Computed values

r2SCAN gives AuAg3Se2 (I4132, #214) an average QTAIM atomic volume of Ag of 18.6 Å^3, an average QTAIM atomic volume of Au of 21.7 Å^3 and an average QTAIM atomic volume of Se of 24.4 Å^3.